DFT results

DFT-HSE06 gives MgHg2Be2S5 in I-4m2, #119 (in the MgHg2Be2Se5 lattice) a calculated band gap of 1.93 eV.
DFT-HSE06 gives AlB4N5 in Imm2, #44 a calculated band gap of 4.69 eV.
DD-r2SCANH gives Na3Mn2BiO6 in C2 (+2.25% biaxial strain in the (001) plane, other dimensions held) a calculated band gap of 2.57 eV.
r2SCANh gives C12H8AuN5O3 in C2, #5 ((001) biaxial strain, ε = +1.5%) a calculated band gap of 2.24 eV.
r2SCAN0 predicts that thortveitite-type scandium disilicate (under an applied pressure of 3 GPa) has a calculated band gap of 7.68 eV.
PBEsol+DMFT gives Ta2Mn3Al in P4/mmm, #123 ((110) biaxial strain, ε = -2.4%) a calculated band gap of 0.00 eV.
QSGW gives CaSnSb2O8 in Cmmm, #65 a calculated band gap of 3.84 eV.
DFT-HSE06 predicts that Sn7C in Pmm2, #25 has a calculated band gap of 0.00 eV.
mTASK gives Fe3Sn2Ge in P6/mmm, #191 (magnetic configuration: parallel) a calculated band gap of 0.00 eV.
AM05 predicts that LaCuS2 in P63/mmc has a calculated band gap of 2.06 eV.
DFT-PBEsol gives alpha-lithium nitride (ε_biax = +2% in the (0001) plane, all other strains zero) a calculated band gap of 1.03 eV. In experiments on unstrained Li3N (P6/mmm), the band gap is 2.2 eV (300 K).
DFT-HSE06 predicts that Ba4Hf3O10 in I4/mmm, #139 (under uniaxial strain of -3% in the [001] direction) has a calculated band gap of 5.03 eV.
DFT-r2SCAN gives Cd2Hg3ZnSe6 in Cm, #8 (under an applied pressure of 4 GPa) a calculated band gap of 0.27 eV.
RS-DDH predicts that C24H18NPS in P-1, #2 has a calculated band gap of 4.88 eV.
revM11 gives Rb2Ga2As2O in C2/m, #12 a calculated band gap of 6.01 eV.
HSEsol predicts that Ta2TiMo9 in Immm, #71 has a calculated band gap of 0.00 eV.